Computed values

DFT-r2SCAN gives the iron germanide Fe4Ge (space group I4/m, tetragonal) a formation energy per atom of 0.0 eV atom⁻¹.
DFT-r2SCAN gives the bismuth gold oxide Bi4Au3O12 (space group Im-3, cubic) an unscreened Drude plasma energy of 2.29 eV, a solar absorptivity of the opaque material of 72 %, a VLT (10 nm film) of 54 % and a mean imaginary part of the interband dielectric function from 800 to 2500 nm of 9.4.
r²SCAN+rVV10 predicts that pilsenite (Bi4Te3) (space group R-3m) has a Bader volume averaged over Bi sites of 31.7 Å³ and a Bader volume averaged over Te sites of 38.5 Å³.
DFT-r2SCAN predicts that the lanthanum palladium gold germanide La2Pd4AuGe3 (space group P-4m2, tetragonal) has a volume-normalized absorption cross section of a small nanosphere in water (400–700 nm) of 23 μm²/μm³ and a volume-normalized absorption cross section of a small nanosphere in water (700–1350 nm) of 6.7 μm²/μm³.
DFT-r2SCAN gives Ti4GeN3 (space group P63/mmc, hexagonal) (remark: metallic, and in good metals electrons carry most of the heat) a κe (Wiedemann–Franz, 300 K) of 23 W/(m·K), a bulk-to-shear modulus ratio of 1.61, a vl of 8.47 km s⁻¹, a shear-wave speed cs of 4.94 km s⁻¹, an average speed of sound of 5.48 km s⁻¹, a TD of 731 K and a κ_min of 2.1 W/(m·K).
DFT-r2SCAN predicts that the zirconium palladium nitride Zr4Pd2N (space group Fd-3m, cubic) has a formation energy per atom of -1.0 eV atom⁻¹.
r²SCAN+rVV10 predicts that Cs3Tm2BiTe6 (space group C2/m) has a mh* (∥ b) of 0.97 m_e, a hole effective mass at 3° from the a axis of 1.1 m_e and a hole effective mass at 3° from the c* axis of 6.5 m_e.
DFT-r2SCAN gives SrAu11Ga intermetallic (space group C2/m, monoclinic) a density of states at the Fermi energy of 0.25 per eV per atom.